Calculations on a neutral Ni-site vacancy (site 4 of 5) in FeNi14Si [P4/mmm, #123] (supercell size: 32 atoms, reference: pure elements) with MACE-MPA-0 (machine-learned potential) yield a formation energy of 1.3 eV.

Calculations on a neutral S vacancy (next to 1 Ca, 1 Sr and 2 Y) in SrCaY4S8 [R3m] (28-atom cell, from the pure elements) with hybrid DFT (HSE06) (remark: doubtful: it includes the strain energy of another functional's geometry) yield a formation energy of 4.7 eV.

Calculations on a neutral Sn vacancy (6-fold site) in Pt3Sn4 [R-3m] (28-atom cell, Sn-rich) with DFT (r2SCAN) yield a formation energy of 2.2 eV.

With hybrid DFT (HSE06), we obtain for a neutral Nb-site vacancy (site 1 of 2) in Nb6O [C2/m, #12] (28-atom host supercell, Nb-rich regime) (remark: doubtful: it includes the strain energy of another functional's geometry) a formation energy of 3.8 eV.